Computed values

r2SCAN meta-GGA run on wurtzite AlN, (Ca_Al–V_N) defect complex, charge -2 (remark: the vacancy's electrons may be shared out unevenly) finished: Bader charge on a single N atom at 3.1 Å from the defect centre = -2.40 e, Bader charge on a single N atom at 3.2 Å from the defect centre = -2.40 e, 2-atom average of the Al net atomic charge (Bader) at 3.3 Å from the defect center = 2.39 e, Bader charge on a single N atom at 3.3 Å from the defect centre = -2.42 e, Bader charge on a single N atom at 3.4 Å from the defect centre = -2.45 e, Bader charge on a single N atom at 3.6 Å from the defect centre = -2.41 e